Computed values

Calculations on the gas-phase dissociative ionization e⁻ + CBrI3 → CI3 + Br⁺ + 2 e⁻ with ωB97M-V//ωB97X-D3(BJ) yield a thermochemical threshold energy at 0 K of 13.85 eV.
With r2SCAN-D4//ωB97X-D3(BJ), we obtain for dissociative electron attachment to gas-phase AuS producing Au⁻ and S (remark: not checked against measurements; includes a large, rough spin-orbit shift) a thermochemical threshold energy at 0 K of 0.77 eV.